We ran HSE06 + one-dimensional multiphonon theory on a complex of an O vacancy defect and a W atom occupying a Hf lattice site (Vac_O–W_Hf) in baddeleyite-type HfO2 (on the O site with 3 Hf neighbours at a mean 2.08 Å, net spin 2 μB at charge +2 and 1 μB at charge +1, in a metastable form at charge +2 and +1) (remark: other routes probably dominate; such values missed their lab check badly, and real capture can be far faster) and found that its direct multiphonon electron capture cross-section at 300 K, charge state +2 is 1.7e-20 cm², its direct multiphonon electron capture cross-section at 150 K, charge state +2 is 2.8e-21 cm², its direct multiphonon electron capture cross-section at 450 K, charge state +2 is 9.2e-20 cm², its direct multiphonon rate coefficient for electron capture at T = 300 K into the defect with initial charge q = +2 is 1.6e-13 cm³/s and its local Arrhenius activation energy of the electron-capture cross-section σn at about 300 K, trap charge +2 before capture is 0.10 eV.

When HCOO* on CH2CHCH2-precovered Ir(111), 2.9 CH2CHCH2 nm⁻² (1.03 nm² cell) is calculated with rev-vdW-DF2 (remark: this method missed its lab check on clean surfaces), the formation energy (gas-phase references: H2O, CH4, H2) is 1.09 eV and the change in adsorption energy relative to the clean surface (positive = weaker binding) is -0.02 eV.

We ran r2SCAN+rVV10 on polar Pca2₁ Hf0.5Zr0.5O2 containing Be on 3.12% of cation sites together with compensating O-site vacancies on 1.56% of O sites ((001) film at -2% biaxial strain, one quasi-random Zr16Hf15BeO63 cell, uniform polarization reversal with oxygen crossing the cation planes, through Pbcm) (remark: this method missed its lab check; real films switch at far lower fields) and found that its intrinsic coercive field for forward switching, from the steepest slope of the energy path is 15.6 MV/cm and its backward intrinsic coercive field (maximum-slope estimate from the switching path) is 17.3 MV/cm.

We ran r²SCAN on cleavage through a sheet of In on Mo sites in the (100) plane of Mo (Im-3m) (2.52 In per nm² or 1 per 4 primitive cells of the plane, neutral cell, cut between atomic planes 1.58 Å apart) (remark: not checked against measurements; r2SCAN probably overstates the clean faces' magnetism) and found that its change in rigid work of separation per In atom relative to the pure crystal is -2.82 eV, its ideal cleavage strength (rigid separation) is 37.2 GPa and its relative shift of the maximum traction from the pure-crystal value is -13.2 %.